Ga7P5As2 (space group Cm), Si substituting for P (site 5 of 5), 1 in 15 | DFT-PBE | lattice constant a: 6.835 Å | b: 3.945 Å | unit cell dimension c: 22.66 Å | average of the 4 shortest interatomic distances from the doping site: 2.400 Å | change in cell volume per atom: 0.363 %
NbTaV2Se8 (space group P-1) | DFT-PBEsol | average volume per atom: 20 Å3/atom
Pt1 Se4 Sn1 (space group C2/m, No. 12), atomically thin sheet, 2 ML | rev-vdW-DF2 | E$_{vac}$ − E$_{CBM}$: 5.0 eV
FeCo7 (space group P-6m2) | SevenNet-l3i5 (machine-learned potential) | arithmetic mean of the Voigt and Reuss shear moduli: 72.09 GPa | Hill Young's modulus E$_{H}$: 178.0 GPa | highest zone-center phonon frequency of the computed cell: 277.6 1/cm | alloy formation energy referenced to the P63/mmc phases of cobalt and iron: -19.82 meV atom⁻¹ | Poisson's ratio (Hill): 0.234 | longitudinal sound speed in the polycrystalline material: 4.809 km/s
Ni3Sn4 (space group C2/m), (001) surface, 10.2 Å film | DFT-PBE | average distance from each atom to its closest neighbor: 2.569 Å | vertical distance between the film's topmost and bottommost nuclei: 8.264 Å | minimum nearest-neighbour distance: 2.492 Å
(10-10) As3 Br1 Cl2 Zn6 surface (space group P31m, No. 157), 6.2 Å thick | DFT-PBEsol | surface formation energy: 0.2 J/m²
Al1 Ga2 N2 P1 (space group Cm, No. 8), substitutional tin impurity at the phosphorus site (site 1 of 2), 1 of 6 replaced | SCAN | theoretical gap between the highest occupied and lowest unoccupied levels: 0.000 eV
ScGa2AlN4 (space group P-42m), neutral Ga interstitial, 32-atom cell, from the pure elements | DFT-PBE | defect formation enthalpy ΔH$_{f}$: 5.5 eV
Se2 W1, substitutional phosphorus impurity at the selenium site in a sheet, 1 of 24 replaced | PET-OMAD-S (machine-learned potential) | substitutional energy: 0.8 eV
Li1 P1 Zn1, slab cut parallel to the (110) plane, ca. 8 Å thick, outermost lithium exchanged for silver | DFT-PBEsol | E$_{vac}$ − E$_{VBM}$: 4.4 eV
Mn1 Nb1 P2 (space group P-3m1, No. 164) | DFT-PBE | formation energy from the elements: -0.8 eV atom⁻¹
As1 Ga1 In1 P1 (space group R3m, No. 160), substitutional oxygen impurity at the phosphorus site (next to 1 Ga and 3 In), 1 of 8 replaced | DFT-PBE | substitutional energy: -1.1 eV